DFT-r2SCAN gives PdPt2Se6 (R-3) (remark: doubtful: it includes the strain energy of another functional's geometry) a ΔH_f of -0.4 eV/atom.

TM gives As2 La1 Pd1 (#166) a ΔH_f of -0.9 eV/atom.

DFT-r2SCAN predicts that Ca1 Lu1 Mg1 O6 W1 (#8) has a ΔH_f of -2.9 eV/atom.

DFT-HSE06 gives In2AsSb (R-3m) (remark: doubtful: it includes the strain energy of another functional's geometry) a ΔH_f of 0.0 eV/atom.

DFT (LDA) predicts that Y2Au2S3O (Pm) (remark: doubtful: it includes the strain energy of another functional's geometry) has a ΔH_f of -1.6 eV/atom.

r2SCAN+SOC predicts that In3Al2As4Sb (R3m) (remark: doubtful: it includes the strain energy of another functional's geometry) has a ΔH_f of -0.4 eV/atom.

DFT-PBEsol gives Ag8 In1 Sn3 (#44) a ΔH_f of 0.0 eV/atom.

DFT-r2SCAN gives Cu1 Ge1 P1 S1 (#160) a ΔH_f of -0.3 eV/atom.

DFT-HSE06 predicts that SrSeF6 (C2/m) has a ΔH_f of -2.5 eV/atom.

DFT-HSE06 gives O8 Sr1 W2 Zn1 (#82) (remark: doubtful: it includes the strain energy of another functional's geometry) a ΔH_f of -2.2 eV/atom.

PET-OMat-S (machine-learned potential) predicts that Co1 Ni3 (#139) has a ΔH_f of 0.0 eV/atom.

r2SCAN+SOC gives Nb1 Ta2 W4 (#166) a ΔH_f of -0.1 eV/atom.

DFT-r2SCAN predicts that Al2 Au1 Zr1 (#123) has a ΔH_f of -0.6 eV/atom.

DFT-HSE06 gives Ru1 W3 (#71) a ΔH_f of 0.2 eV/atom.

r2SCAN+D3(BJ)-ATM predicts that Hf5 Te1 (#12) has a ΔH_f of -0.2 eV/atom.

DFT (LDA) predicts that Ag2CaSnS4 (I-42m) has a ΔH_f of -0.8 eV/atom.

DFT-PBEsol gives Au1 Li1 O4 Sr2 (#123) a ΔH_f of -2.0 eV/atom.

DFT-PBEsol predicts that Al1 Cu1 Ru2 (#123) has a ΔH_f of -0.1 eV/atom.

BEEF-vdW gives SrNiCuGa (R3m) a ΔH_f of -0.3 eV/atom.

r2SCAN+D4 predicts that Bi1 Br3 Cl3 Hg1 Na1 (#1) (remark: doubtful: it includes the strain energy of another functional's geometry) has a ΔH_f of -1.2 eV/atom.

DFT-r2SCAN predicts that Co2 Si4 V1 W1 Zr2 (#21) has a ΔH_f of -0.5 eV/atom.

DFT-HSE06 gives Au1 Pd1 Y2 (#225) (remark: doubtful: it includes the strain energy of another functional's geometry) a ΔH_f of -1.0 eV/atom.

DFT-r2SCAN predicts that Ga2 S2 Se1 (#109) has a ΔH_f of -0.8 eV/atom.

DFT-HSE06 predicts that Cu3 In3 Pd2 (#189) has a ΔH_f of -0.3 eV/atom.

DFT-r2SCAN predicts that Au1 Cs2 I1 (#166) has a ΔH_f of -1.1 eV/atom.

DFT-r2SCAN predicts that TiNbMoZn (P4mm) has a ΔH_f of -0.2 eV/atom.

DFT-PBEsol gives Cd1 Cs2 F6 Rb1 (#12) a ΔH_f of -2.3 eV/atom.

DFT (LDA) predicts that Al1 Hg2 (#186) has a ΔH_f of 0.0 eV/atom.

DFT-HSE06 predicts that Ba2 Mo1 N1 Zn1 (#123) (remark: doubtful: it includes the strain energy of another functional's geometry) has a ΔH_f of -0.1 eV/atom.

optB86b-vdW predicts that Ga4 P4 S1 Zn1 (#160) (remark: doubtful: it includes the strain energy of another functional's geometry) has a ΔH_f of -0.5 eV/atom.

OFR2 gives Al2 In1 P2 Sb1 (#156) a ΔH_f of -0.3 eV/atom.

PET-OMat-S+D3(BJ) (machine-learned potential) gives ordered Mg₀.₂₅Cd₀.₅Zn₀.₂₅Te (#160) a ΔH_f of -0.5 eV/atom.